Computed values

a free-standing (110) film of 6 cation layers cut from tetragonal (P42/nmc) HfO2, indexed on a 3.6 × 3.6 × 5.2 Å cell, with 1 × (O added as a peroxide) on each face per 26 Å² cell by one-shot HSE06 on r2SCAN+rVV10 orbitals and geometries (remark: not checked against measurements) => energy of the crystal that it was cut from relative to the bulk monoclinic (P21/c) phase 155.5 meV per cation
substrate-free Hf0.5Zr0.5O2 film 8 cation layers thick, cut parallel to the (100) plane of the tetragonal P42/nmc crystal, indexed on a 3.6 × 3.6 × 5.2 Å cell, Hf and Zr in alternate planes, in-plane lattice relaxed, with areas as cut, bare by r2SCAN on r2SCAN+rVV10 geometries (remark: not checked against measurements) => energy of the crystal that it was cut from relative to the bulk monoclinic (P21/c) phase 113.7 meV per cation
a free-standing (110) film of 2 cation layers cut from tetragonal (P42/nmc) ZrO2, indexed on a 3.6 × 3.6 × 5.2 Å cell, with 2 × (O replaced by 2 F) on each face per 26 Å² cell by PBEsol on r2SCAN+rVV10 geometries (remark: not checked against measurements) => energy of the crystal that it was cut from relative to the bulk monoclinic (P21/c) phase 78.7 meV per cation